* Hf2Zr7 in P-62m, Ta substituting for Zr (11-fold site), 1 in 21: SevenNet-0 (machine-learned potential) substitution energy 0.30 eV
* rhombohedral Cd4HgSTe4 in R3m, Se_S center, 1/4 substitution: DFT-HSE06 substitution energy -0.18 eV